First-principles data

[hybrid DFT (HSE06)] M'-TaLuO4 [P2/c, monoclinic]: calculated band gap E_g = 5.7 eV
[HSEsol] celestine (SrSO4) [Pnma], (001) surface, 3.4 Å film: calculated band gap E_g = 6.1 eV
[PBEsol+D3(BJ)] tetragonal KBH4, (001) surface plane, film thickness 6.5 Å: EA = 0.8 eV
[LAK] RhKSe2 [P-3m1, trigonal], (10-10) surface plane, film thickness 6.6 Å (remark: doubtful: it includes the strain energy of another functional's geometry): γ_surf = 0.5 J/m²
[EV93] Cd3ZnS3Te [Cm], (010) surface, 4.1 Å film: EA = 3.0 eV
[DFT-PBEsol] InNi6Ta [P4/mmm, tetragonal], neutral missing Ni atom (v_Ni) (next to 8 Ni and 4 Ta), 32-atom supercell, referenced to the pure elements: ΔE_f = 2.3 eV
[WC] La2FeAlO6 [I4/m], neutral Al vacancy, 40-atom cell (remark: not the ground state): cell spin magnetic moment = 15 Bohr magnetons, maximum spin magnetic moment on a single atom = 3.090 Bohr magnetons
[PET-OMat-S (machine-learned potential)] Ga5Rh6Sc [Cmmm, orthorhombic]: ΔE_f = -0.8 eV/atom
[DFT-PBEsol] Mo3N2 [R-3m, rhombohedral] (remark: without LO-TO splitting): ω_max(Γ) = 601 cm^-1
[SOGGA11] Al5AgCo [Cm, monoclinic]: calculated band gap E_g = 0.0 eV
[PET-MAD-S 1.6 (machine-learned potential)] Nb2CSb [R-3m, rhombohedral]: C44 = 75.93 GPa, Voigt-Reuss-Hill Poisson ratio ν_VRH = 0.332, polycrystalline longitudinal elastic wave velocity v_l = 5.470 km/s, transverse acoustic velocity v_T in polycrystalline form = 2.742 km/s, elastic-constant Debye temperature T_D = 363.7 K
[DFT (r2SCAN)] Ir6Fe3Ni5 [Amm2] (remark: doubtful): mean atomic volume = 13 Å³ per atom